## Ba₂TaVO₆ [#139]
PBE0 results
enthalpy of formation: -3.10 eV atom⁻¹

## Na₃GeTe₃ [#14]
r2SCAN+rVV10 results
net magnetization: 0.00 μB per atom

## CuAl₃TeS₄ [#1]
HSE06 results
calculated energy gap: 3.19 eV

## Al32As31I [P-43m]
r2SCANh results
D_calc: 3.75 g/cm3

## Bi3SbS6 [Pmc21]
HSE06 results
calculated smallest direct gap: 1.88 eV

## BaY2SnOS [P4/nmm]
r2SCAN+rVV10 results
compression modulus: 68 GPa

## BaNiO3 [R-3m]
r2SCAN results
enthalpy of formation: -1.91 eV atom⁻¹

## CaTa2O4 [Pmm2]
HSE06 results
calculated energy gap: 2.11 eV